Simulation summary

HSE run on LiSCN in R3m finished: atomic volume = 16.4 Å³/atom